Q: What does SCAN+rVV10 give for Nb3WCo8Al4 (space group Pm-3m) (remark: doubtful: it includes the strain energy of another functional's geometry)?
A: The formation energy is -0.51 eV/atom.

Q: What does SevenNet-0 (machine-learned potential) give for cubic CoPt$_{7}$ (space group Fm$\bar{3}$m, #225) ((001) in-plane biaxial strain of +2%)?
A: The volume is 15.4 Å³/atom.

Q: What does r²SCAN give for PbHfSe3 (space group Amm2)?
A: The calculated band gap is 0.38 eV.

Task: estimate the LDA result for orthorhombic SrCuO$_{2}$ (+2% strain along [010], no Poisson relaxation).
Answer: density of states within about 0.2 eV of the Fermi level 0.771 states/eV per atom and largest spin moment on one atom 0.001 μB

Task: estimate the MS1 result for monoclinic BaSrZrS$_{4}$ (space group P2$_{1}$/m, #11).
Answer: hole mass (harmonic mean over directions) 1.464 m_e

Q: What does WC give for cubic CdVF$_{6}$ (space group Fm$\bar{3}$m, #225) (spin-polarized, FM)?
A: The volume is 16.6 Å³/atom.

Task: estimate the PBEsol result for Fe2InO (space group I41/amd) (remark: not the ground state).
Answer: net magnetic moment 0.00 μB/atom

Task: estimate the HSE06 result for monoclinic Mg$_{3}$Sn$_{3}$Se$_{2}$Te$_{4}$ (space group C2/m, #12).
Answer: calculated band gap 0.31 eV

Q: What does GW (G0W0@r2SCAN) give for Pb3SSeTe (space group Imm2)?
A: The calculated band gap is 0.78 eV.

Task: estimate the LDA result for SnPt4Te10 (space group C2/m) (at 3 GPa).
Answer: density of states within about 0.4 eV of the Fermi level 0.387 states/eV per atom

Q: What does r²SCAN give for monoclinic Ba$_{2}$ZnO$_{2}$Cl$_{2}$ (space group C2/m, #12) (lattice parameters set to Sr$_{2}$ZnO$_{2}$Cl$_{2}$ values) (remark: doubtful: two programs disagree under PBEsol)?
A: The calculated smallest direct gap is 4.709 eV.

Q: What does MACE-MPA-0 (machine-learned potential) give for tetragonal TiNbO$_{4}$ (space group I$\bar{4}$m2, #119) (sheared by +2.25% between the [100] and [001] axes)?
A: The energy relative to the unstrained cell is 0.725 meV/atom and the shear stress is 0.831 GPa.